Simulation summary

compound	space group	system	theory	remark	result
gas-phase ion-pair dissociation e⁻ + SiHClI → SiClI⁺ + H⁻ + e⁻	-	-	B2GP-PLYP-D3(BJ)//ωB97X-D3(BJ)	not checked against measurements	thermochemical threshold at 0 K 10.51 eV
Ca2InN	Cmcm	r2SCAN-relaxed structure, a < c < b	DFT-r2SCAN	-	ballistic-limit conductance per cross-sectional area, current crossing the (111) plane 0.313 ×10¹⁵ S/m²
non-crystalline SiO2 with 4.1 surface OH groups per square nanometer	-	reaction O-[C5H15N2Si]* + Hf(NMe2)4 → O-Hf(NMe2)3* + [C5H15N2Si]NMe2 (Hf(NMe2)4 = tetrakis(dimethylamido)hafnium) at a full inhibitor layer of tris(dimethylamino)(methyl)silane (bound by SiMe(NMe2)3 + H* → SiC5H15N2* + C2H7N; 1.4 per nm²), 1.45 nm² of surface per supercell	ωB97M-V//r²SCAN+rVV10	not checked against measurements; one patch of a glass that a learned potential made; the slab has a lower form	E(adsorbed products) − E(separated reactants) -0.72 eV
fluorinated rutile SnO2(110) with 4.7 terminal F/nm² and 4.7 bridging F/nm², plus 4.7 adsorbed HF/nm²	-	removal of one surface atom as H2O(g), periodic surface cell, 1.29 nm² in area	HSE06//r²SCAN+rVV10	not checked against measurements; a rebuilt layer, which a real surface needn't reach; an upper bound; sensitive to the slab's thickness	removal energy at the easiest site found, with any ligands taken from the surface 0.91 eV
non-defect Zn-O bond near the interface of a-InGaZnO4 covered by a-HfO2	-	0.4 Å into the amorphous HfO2 from interface 1, total charge 0, reaction: Zn-O + H2O → Zn-OH + H-O	HISS + transition-state theory with a kT/h prefactor	one path at one site in one model; not checked against measurements	log10 of the zero-point-energy-corrected forward reaction frequency in Hz (s⁻¹) at 125 °C -5.1; log10 of the zero-point-energy-corrected forward reaction frequency in Hz (s⁻¹) at 400 °C 2.5; log10 of the ZPE-corrected reverse rate constant in s⁻¹ at 125 °C -9.3; log10 of the ZPE-corrected reverse rate constant in s⁻¹ at 400 °C 0.0
gas-phase dissociative electron attachment e⁻ + SbH2(NMe2) → SbH2 + NMe2⁻	-	-	B2GP-PLYP-D3(BJ)//ωB97X-D3(BJ)	not checked against measurements	thermochemical threshold at 0 K 1.60 eV
O/NiAl(110) with 4.3 O atoms nm⁻² adsorbed on the originally clean surface	-	reaction 1/2 O2(g) → O(surface), periodic surface cell, 0.92 nm² in area	rev-vdW-DF2//r²SCAN+rVV10	r2SCAN+rVV10 missed its lab check	mean reaction energy between zero coverage and this coverage -3.52 eV; average reaction energy from 1.1 per nm² to this coverage -3.63 eV
TiBr4_ad + H_ad → TiBr3_ad + HBr_ad on TiSi(210) (Si-terminated, b < c < a)	-	-	rev-vdW-DF2	the barrier may be too low, as DFT didn't follow the whole path	d(Ti–Br) at the transition state for the bond being cleaved 3.33 Å; transition-state Br–H distance for the bond being formed 1.55 Å; TS imaginary mode frequency with a frozen slab (absolute value) 37 cm^-1; q_ads(TS), net Bader charge -0.37 e; ZPVE correction to the forward barrier height -0.02 eV
Nb	Im-3m	Ru migration by the vacancy mechanism, on Nb's site, paired with a vacancy of Nb	RPBE on r²SCAN geometries	not checked against measurements	E_m (3D) 1.59 eV; peak energy of the highest impurity–vacancy exchange step, measured from the most strongly bound impurity–vacancy pair 1.59 eV; binding energy of the solute–vacancy pair (positive values mean binding) 0.21 eV
gas-phase ion-pair dissociation e⁻ + SiF3Cl → SiF2Cl⁺ + F⁻ + e⁻	-	-	r²SCAN-D4//ωB97X-D3(BJ)	not checked against measurements	thermochemical threshold at 0 K 12.13 eV
one Nb atom on free-standing monolayer h-BN with a 21.8° tilt boundary of pentagons and heptagons, with B-B bonds	-	where it lands from above, in a periodic sheet of 96 atoms	HSE06+rVV10 on r²SCAN+rVV10 geometries	the cell has a second, opposite boundary	absolute HOMO level on the vacuum scale, atom side -3.92 eV; LUMO energy relative to the vacuum level on the atom's side -2.30 eV
a 4-atom In cluster on Ru(0001), with a full layer of H in fcc hollows	-	unreacted with the surface	r²SCAN+rVV10	this method missed its lab check	energy of the heaped or upright form less the flat-lying form 0.32 eV
WSi2	I4/mmm	vacancy-assisted tantalum migration, replacing tungsten, with a tungsten-site vacancy as its partner	RPBE on r²SCAN geometries	not checked against measurements; may not be converged with the cell's size; a structure wasn't relaxed in its final electronic state	binding energy of the solute–vacancy pair (positive values mean binding) 0.02 eV
the aqueous reaction HCl + Si(OH)(OSiH3)3 → SiH3(OH) + SiCl(OH)(OSiH3)2	-	undissociated molecules at 1 mol/L in pure water, no explicit solvent	PBE0-D3(BJ)/SMD//B3LYP-D4	checked against only a few measurements	ΔG of reaction (25 °C) 13.2 kJ/mol
Ni(CO)3* fragmentation step giving Ni(CO)2* + CO* on a NiSi(111) slab with an Ni/Si mixed termination	-	-	harmonic transition-state theory on RPBE//rev-vdW-DF2	-	log10 of the rate constant of the forward reaction in s⁻¹ at 200 °C 12.6; log10 of the rate constant of the forward reaction in s⁻¹ at 300 °C 12.5; log10 of the rate constant of the forward reaction in s⁻¹ at 400 °C 12.5; log10 of the site-normalized backward rate constant in s⁻¹ at unit coverages, 300 °C 7.5
initially bare W(110), after adsorbing 21.2 F per nm²	-	0.85 nm² cell	r²SCAN+rVV10	a rebuilt layer, which a real surface needn't reach; from a provisional projection	ICOHP_avg,before of retained W–W back bonds for surface W that ends up bonded to 3 added F -2.60 eV; average back-bond ICOHP to W after surface modification (unbroken bonds, surface W with 3 added F) -2.34 eV